DFT results

Within r2SCAN+rVV10, KNa2SbS4 in I-42m is found to have a D_calc of 2.86 g cm⁻³ and a cohesive energy of 3.28 eV atom⁻¹. Ta2ReTc intermetallic in Fm-3m was studied in r2SCAN meta-GGA, where its D_calc equals 16.69 g cm⁻³, its E_hull (compound itself excluded from the hull) equals -2 meV atom⁻¹, its cohesive energy equals 7.97 eV atom⁻¹ and its density of states at the Fermi energy equals 0.24 per eV per atom. Within r2SCAN+rVV10, Sn2SeBr2 in Pmn21 is found to have a D_calc of 5.10 g cm⁻³ and a cohesive energy of 3.12 eV atom⁻¹. Within DFT (PBE), NiSbTe in P3m1 is found to have a D_calc of 7.40 g cm⁻³, an E_hull (compound itself excluded from the hull) of 38 meV atom⁻¹, a cohesive energy of 3.48 eV atom⁻¹ and a density of states at the Fermi energy of 0.40 per eV per atom. In the lab, ThPb (tetragonal, related to α-ThSi2, I41/amd) shows a density of 12.51 g/cm³ (X-ray density, X-ray powder diffraction). ThPb intermetallic in Fm-3m was studied in r2SCAN+rVV10, where its D_calc equals 10.86 g cm⁻³, its cohesive energy equals 5.19 eV atom⁻¹ and its density of states at the Fermi energy equals 0.246 per eV per atom. Within r2SCAN meta-GGA, MgIr7 intermetallic in Fm-3m is found to have a D_calc of 19.95 g cm⁻³, an E_hull (compound itself excluded from the hull) of -15 meV atom⁻¹, a cohesive energy of 6.60 eV atom⁻¹ and a density of states at the Fermi energy of 0.73 per eV per atom. Within r2SCAN meta-GGA, ordered RbTa0.5Nb0.5O3 in Ima2 is found to have a D_calc of 5.85 g cm⁻³ and a cohesive energy of 6.06 eV atom⁻¹. the lithium palladium silver antimonide LiPdAgSb in F-43m was studied in r2SCAN meta-GGA, where its D_calc equals 8.31 g cm⁻³, its cohesive energy equals 3.16 eV atom⁻¹ and its density of states at the Fermi energy equals 0.292 per eV per atom. K4BaBi2 in R-3m was studied in r2SCAN meta-GGA, where its D_calc equals 3.92 g cm⁻³, its E_hull (compound itself excluded from the hull) equals 57 meV atom⁻¹ and its cohesive energy equals 2.07 eV atom⁻¹. Within r2SCAN meta-GGA, BaLa3O2 in R-3m is found to have a D_calc of 6.14 g cm⁻³, a cohesive energy of 5.08 eV atom⁻¹ and a density of states at the Fermi energy of 0.53 per eV per atom. Within r2SCAN+rVV10, RbGeCl3 in P-3m1 is found to have a D_calc of 2.80 g cm⁻³, an E_hull (compound itself excluded from the hull) of 54 meV atom⁻¹ and a cohesive energy of 3.28 eV atom⁻¹. Within r2SCAN meta-GGA, Ba4PtGa2 intermetallic in P-3m1 is found to have a D_calc of 4.95 g cm⁻³, an E_hull (compound itself excluded from the hull) of 7 meV atom⁻¹, a cohesive energy of 3.37 eV atom⁻¹ and a density of states at the Fermi energy of 0.39 per eV per atom.